Calculated properties

Crystal	Case	Functional	Remark	Result
gaseous InMe2(Me-amd)	name: (N,N'-dimethylacetamidinato)dimethylindium	binary-encounter-Bethe (BEB) theory on Hartree-Fock orbitals with an ωB97M-V threshold	this method missed its lab check	total electron ionization (EI) cross-section maximum 24.2 Å²
bare GaN (10-10) substrate	O atom (bonded to H and O, and to Ga of the surface) of intact adsorbed H2O2, coverage 1.01 per nm²	r2SCAN ΔSCF on r2SCAN+rVV10 geometries	not checked against measurements; at best metastable, as a reacted form is lower	initial-state O 1s core-level shift vs. O bonded to H and O in gas-phase H2O2 1.77 eV
antipolar Pbca HfO2 co-doped with 6.25% Sc on the cation sublattice and 3.12% H on the anion sublattice	stress-free, one quasi-random Hf30Sc2O62H2 cell	DFT-PBEsol	not checked against measurements	shortest edge length of the pseudo-cubic unit cell 4.988 Å; middle pseudocubic lattice parameter 5.049 Å; longest edge of the pseudocubic cell 5.209 Å
gaseous ScCl2(NCO)	name: dichloro(isocyanato)scandium	G0W0@ωB97X-D3(BJ)//ωB97X-D3(BJ)	not checked against measurements	binding energy of occupied level 7, counted from the highest, with levels of like energy grouped 16.0 eV; binding energy of occupied level 8, counted from the highest, with levels of like energy grouped 16.3 eV; binding energy of occupied level 9, counted from the highest, with levels of like energy grouped 17.8 eV; binding energy of occupied level 10, counted from the highest, with levels of like energy grouped 24.4 eV; binding energy of occupied level 11, counted from the highest, with levels of like energy grouped 28.6 eV; binding energy of occupied level 12, counted from the highest, with levels of like energy grouped 34.1 eV